First-principles data

compound	symmetry	system	method	mean distance from Si to 3 As neighbours (for the defect's Si, 64-site cell, one k-point) [Å]
zinc-blende GaAs	F-43m	Si on Ga's site next to a vacancy of As, charge 0, Cs symmetry	PBEsol at r²SCAN's lattice	2.469